We ran r2SCAN on ZrO$_{2}$ in the tetragonal P42/nmc structure with Lu replacing 6.25% of the cations, charge-balanced by vacancies on 1.56% of the O sites (0% biaxial strain relative to the polar phase's (111) plane, lowest-energy orientation for this phase, one Zr$_{30}$Lu$_{2}$O$_{63}$ SQS cell) (remark: not checked against measurements) and found that its shortest lattice parameter of the pseudocubic cell is 5.100 Å, its second-longest pseudocubic lattice parameter is 5.108 Å and its longest pseudocubic lattice parameter is 5.218 Å.
When an inhibitor layer of phenol (bound by phenol → C6H5O* + ½ H2) on bare Ru(0001) (1.57 nm² cell, 0.6 molecules per nm²) is calculated with r2SCAN+rVV10, the van der Waals surface coverage is 0.24, the largest opening diameter is 8.2 Å and the mean top-atom height of the adsorbed molecules above the surface is 2.6 Å.